DFT results

1. diamond cubic Si in Fd-3m, vacancy paired with substitutional Ge (V_{Si}–Ge_{Si}), spin magnetic moments of 0 and 1 μB in charge states 0 and -1, respectively, metastable in charge state -1: HSE06 (remark: the spin is unsure; such values missed their lab check) emission width at 0 K (electron capture at charge 0) 0.12 eV, emission width at 0 K (hole capture at charge -1) 0.11 eV
2. 4H-SiC in P63mc, vacancy on the C sublattice paired with Ti on the Si site (V_{C}–Ti_{Si}), hexagonal C site plus cubic (k) Si site, M(q = 0) = 0 μ_B, M(q = -1) = 1 μ_B: HSE06 (remark: the spin is unsure; a lower electronic state was found; such values missed their lab check) emission width at 0 K (electron capture at charge 0) 0.39 eV, emission width at 0 K (hole capture at charge -1) 0.38 eV
3. monoclinic HfO2 in P21/c, Te on O's site, on the O site with 3 Hf neighbours at a mean 2.08 Å, net spin 1 μB at charge +1 and 0 μB at charge 0: DD-r2SCAN (remark: it has rearranged away from the named sites; one charge is never the lowest (negative U); the host also self-traps holes; such values missed their lab check) emission width at 0 K (hole capture at charge 0) 0.45 eV
4. α-quartz SiO2, Re on the Si site (Re_{Si}), total magnetization (μB): 1 for q = +2, 2 for q = +1: DD-r2SCAN (remark: such values missed their lab check) emission width at 0 K (electron capture at charge +2) 0.66 eV, emission width at 0 K (hole capture at charge +1) 0.65 eV
5. cubic GaAs, P on the Ga site (P_{Ga}), total magnetization (μB): 0 for q = +2, 1 for q = +1: DD-r2SCAN (remark: such values missed their lab check) emission width at 0 K (electron capture at charge +2) 0.14 eV, emission width at 0 K (hole capture at charge +1) 0.14 eV
6. β-Si3N4 in P63/m, Au on the Si site (Au_{Si}), total magnetization (μB): 1 for q = 0, 0 for q = -1: HSE06 (remark: the spin is unsure; such values missed their lab check) emission width at 0 K (electron capture at charge 0) 0.47 eV, emission width at 0 K (hole capture at charge -1) 0.45 eV
7. hexagonal GaN, vacancy on the N sublattice paired with Sn on the Ga site (V_{N}–Sn_{Ga}), total magnetization (μB): 1 for q = +1, 0 for q = 0: r²SCAN (remark: such values missed their lab check) emission width at 0 K (hole capture at charge 0) 0.37 eV
8. monoclinic ZrO2 in P21/c, Co on the Zr site (Co_{Zr}), total magnetization (μB): 4 for q = -1, 3 for q = -2: DD-r2SCAN (remark: the host also self-traps holes; such values missed their lab check) emission width at 0 K (hole capture at charge -2) 0.52 eV
9. zinc-blende SiGe, Mn on the Si site (Mn_{Si}), ordered alloy, total magnetic moment 3 μB for q = 0 and 4 μB for q = -1: r²SCAN (remark: may be a broken-symmetry spin state; such values missed their lab check) emission width at 0 K (electron capture at charge 0) 0.07 eV, emission width at 0 K (hole capture at charge -1) 0.05 eV
10. β-Ga2O3 in C2/m, vacancy of O, on the O site with 3 Ga neighbours at a mean 1.87 Å, net spin 1 μB at charge +1 and 0 μB at charge 0, in a metastable form at charge +1: DD-r2SCAN (remark: one charge is never the lowest (negative U); the host also self-traps holes; such values missed their lab check) emission width at 0 K (hole capture at charge 0) 0.53 eV